DFT results

## Na₂Pt (space group P6₃/mmc)
LAK results
mean atomic volume: 21.7 Å³ per atom